Simulation summary

Within PBE0-D3(BJ) on r2SCAN+rVV10 geometries, the reaction B-O + HF → B-F + H-O of one molecule with one B-O bond in BSG (Si30B8O72, B:Si = 4:15) (B–O scission at a site chosen as representative, 1.36 Å bond, target B bound to 3 O, leaving-group O shared by 1 B and 1 Si with a bridging angle of 143°) (remark: the glass is a bond-switching model) is found to have a theoretical E_LUMO − E_HOMO at Γ for the starting cell without the molecule of 8.25 eV, a theoretical band gap E_g of the simulation cell (Γ point, pre-reactive complex) of 8.28 eV, a theoretical supercell bandgap at the Γ point in the transition state of 8.20 eV and a theoretical E_g(Γ) of the product cell of 8.18 eV.
Within ωB97M-V/SMD//B3LYP-D4 with 12 explicit outer waters, aqueous [Co(C6H5O7)(H2O)3] (octahedral, singlet, ligand bound by 1 alcohol O and 2 carboxyl O, protonated at carboxyl O; ligand, in any protonation state: citrate) is found to have an intrinsic atomic orbital charge summed over the explicit outer waters of 0.18 e.
an isolated Mg⁰–Ge⁰ atom pair (different orbitals for different spins, lowest state found) was studied in scalar-relativistic r2SCAN, where its N_α − N_β at R = 0.2 Å equals 2, its N_α − N_β at R = 0.25 Å equals 0.00, its N_α − N_β at R = 0.3 Å equals 0.00, its N_α − N_β at R = 0.35 Å equals 0.00, its N_α − N_β at R = 0.4 Å equals 0.00 and its N_α − N_β at R = 0.45 Å equals 0.00.
CH3F adsorbed on the Al/Ir-terminated IrAl(110) surface was studied in detailed balance with unit sticking on rev-vdW-DF2 (remark: this method missed its lab check on binding energies), where its log10 of the rate constant for desorption in s⁻¹ at 200 °C equals 12.2, its log10 of the rate constant for desorption in s⁻¹ at 300 °C equals 12.6 and its log10 of the rate constant for desorption in s⁻¹ at 400 °C equals 12.8.
Within ωB97M-V/SMD//B3LYP-D4, combined attack by HF(aq) and H3O⁺(aq) on the SiON model cluster Si(NHSiH3)2(OH)-OSiH3 with rupture of the Si–O bond (associative reaction path, 1 M etchant as a preformed complex, 3 added explicit waters) (remark: this method missed its lab check; in ωB97M-V/SMD it lies below a neighboring minimum, so is no barrier from that side) is found to have a fourth transition-state free energy with respect to infinitely separated reactants (2 hydrogen transfers, 25 °C) of -11.6 kJ mol⁻¹.
Within rev-vdW-DF2, the Ag_Ru defect 4.6 Å below the Ru(10-10) surface (remark: this method missed its lab check on pure metals) is found to have an Ag_Ru defect formation energy with chemical potentials from solid Ag and solid Ru of 1.73 eV.
Within HISS, interstitial Fe in α-quartz SiO2 [P3221] (net spin 3 μB at charge +1 and 4 μB at charge 0, in a metastable form at charge 0) is found to have a mass-weighted displacement ΔQ between charge states +1 and 0 of 5.08 amu^½ Å and a maximum displacement of any atom between the q = +1 and q = 0 geometries of 0.54 Å.
gaseous RuBr3 (name: ruthenium tribromide) was studied in binary-encounter-Bethe (BEB) theory on Hartree-Fock orbitals with an ωB97M-V threshold (remark: not checked against measurements; Hartree-Fock's electronic state may differ from DFT's), where its total electron-impact ionization cross section at 10 eV equals 0.165 Å², its total electron-impact ionization cross section at 12 eV equals 0.825 Å², its total electron-impact ionization cross section at 15 eV equals 3.29 Å², its total electron-impact ionization cross section at 20 eV equals 7.29 Å², its total electron-impact ionization cross section at 30 eV equals 12.1 Å² and its total electron-impact ionization cross section at 50 eV equals 15.5 Å².
Within RPBE-D3//r2SCAN+rVV10, CoCp(CO)2 adsorbed on Si(100)-(2×1), with one F on each dimer atom (undissociated, 0.85 molecules/nm²) (remark: not checked against measurements; at best metastable, as a reacted form is lower in r2SCAN+rVV10) is found to have an electronic adsorption energy ΔE_ads, exothermic negative of -0.43 eV.
NH4⁺-assisted cleavage by F⁻ of the Si–O bond in a Si(OSiH3)2F-OSiH3 cluster representing SiO2 in water (associative reaction path, 1 M etchant as a preformed complex, 3 added explicit waters) was studied in PBE0-D3(BJ)/SMD//B3LYP-D4 (remark: this method missed its lab check), where its relative Gibbs energy of the pre-reactive complex (25 °C, separated reactants as zero) equals 20.3 kJ mol⁻¹, its ΔG_TS1 relative to the sum of the isolated reactants (Si–F bond making, T = 25 °C) equals 32.8 kJ mol⁻¹, its free-energy difference at 25 °C (first intermediate, an adduct, minus separated reactants) equals 12.2 kJ mol⁻¹, its Gibbs energy of the Si–O bond-forming transition state (TS2) at 25 °C measured from the reactants at infinite separation equals 50.8 kJ mol⁻¹, its Gibbs free energy change from the separated reactants to the second intermediate, an adduct, at 25 °C equals 44.8 kJ mol⁻¹ and its ΔG(separated reactants → TS3) at 25 °C with 3 H transfers in TS3 equals 76.0 kJ mol⁻¹.
Within binary-encounter-Bethe (BEB) theory on Hartree-Fock orbitals with an ωB97M-V threshold, gaseous AlMe (name: methylaluminium) (remark: not checked against measurements) is found to have a maximum total ionisation cross section by electron impact of 7.23 Å² and an electron energy at the ionization cross section maximum of 54 eV.
out-diffusion of nitrogen at the (111) face of iridium (1.7 N atoms/nm², from the most stable subsurface site within 2.15 Å of the surface to the most stable surface site) was studied in r2SCAN+rVV10 on rescaled rev-vdW-DF2 geometries, where its overall activation barrier E_a (not ZPE-corrected) equals 0.13 eV.
Within ωB97M(2)//PBE0-D3(BJ), the gas-phase reaction W(OEt)6 → WH(OEt)5 + MeCHO (remark: not checked against measurements) is found to have a single-step barrier height in enthalpy at 298 K of 221.7 kJ mol⁻¹.
Within harmonic transition-state theory on rev-vdW-DF2, the TiNI3(a) → TiI3(a) + N(a) step on the TiN(100) slab with a terminating layer of N and Ti atoms (remark: this method missed its lab check on barriers) is found to have a base-10 logarithm of the forward reaction rate constant in s⁻¹ at 200 °C of -18.0, a base-10 logarithm of the forward reaction rate constant in s⁻¹ at 300 °C of -12.5, a base-10 logarithm of the forward reaction rate constant in s⁻¹ at 400 °C of -8.6 and a log10 of the reverse rate constant in s⁻¹ at 300 °C, per site at unit coverages of 8.7.
Within scalar-relativistic r2SCAN, an isolated Mg⁰–Cs⁰ atom pair (minimum-energy electronic state among those found) is found to have a relative energy E_rel of the second-lowest vs. the lowest electronic configuration found at 0.2 Å of 0.15 eV, a relative energy E_rel of the second-lowest vs. the lowest electronic configuration found at 0.25 Å of 0.33 eV, a relative energy E_rel of the second-lowest vs. the lowest electronic configuration found at 0.3 Å of 0.32 eV, a relative energy E_rel of the second-lowest vs. the lowest electronic configuration found at 0.35 Å of 0.03 eV, a relative energy E_rel of the second-lowest vs. the lowest electronic configuration found at 0.4 Å of 0.24 eV and a relative energy E_rel of the second-lowest vs. the lowest electronic configuration found at 0.5 Å of 0.24 eV.
Within HSE06, oxygen vacancy in amorphous In–Ga–Zn–O (In:Ga:Zn = 3:1:1) (O environment 3In + 1Zn, 3-site mean) (remark: a learned potential made the glass; not checked against measurements) is found to have a minimum single-hop barrier for vacancy migration, q = +2 of 0.57 eV.